Compound & Space group & Method & Result \\
\hline
RhNi4Y2Ge3 & P-4m2 & r2SCAN & colour CIELAB (L*) 79; colour CIELAB (a*) 1; colour CIELAB (b*) 7; colour CIELAB (C*) 7 \\
SrZn11 & I41/amd & r2SCAN & permittivity at 633 nm (ε1) -18; permittivity at 633 nm (ε2) 48 \\
CoGeO3 & R-3 & r2SCAN+U & mean Bader basin volume (Co) 9.2 Å³; mean Bader basin volume (Ge) 6.2 Å³; mean Bader basin volume (O) 11.3 Å³ \\
Sr3Ag2Sn4 & C2/m & r2SCAN & permittivity at 633 nm (ε1) 9.1; permittivity at 633 nm (ε2) 12 \\
Lu2Ni3Si5 & Ibam & r2SCAN & elastic constant (C44) 96.7 GPa; elastic constant (C55) 76.9 GPa; elastic constant (C66) 100 GPa \\
MoP5O15 & P21/m & r2SCAN+U+rVV10 & energy above hull 112 meV/atom; density 2.72 g/cm³ \\
Ga2Ni4Ba & P42/mnm & r2SCAN & volume 15.8 Å³ per atom \\
BaMn2O(PO4)2 & C2 & r2SCAN+U shifted to the HSE06 gap & onset of direct absorption at 1 per μm 3.42 eV; calculated onset above band gap 0.10 eV; onset of direct absorption at 10 per μm 4.09 eV; direct absorption at 589 nm 0.00 per μm; efficiency of an ideal solar cell 0.5 μm thick by direct absorption 1.4 % \\